compound	case	method	result
gaseous (SiF3)2O	name: hexafluorodisiloxane	ωB97X-D3(BJ)	q_Hirshfeld per F atom -0.17 e; q_Hirshfeld per Si atom 0.69 e; charge on the O atom from Hirshfeld population analysis (HPA) -0.34 e
gaseous CHF2CHF2⁺	doublet, cation of: 1,1,2,2-tetrafluoroethane	ωB97X-D3(BJ)	q_Hirshfeld per F atom 0.05 e; Hirshfeld charge on each CH group 0.40 e; Hirshfeld spin density on each fluorine atom 0.10; Hirshfeld N_α − N_β for each CH group 0.30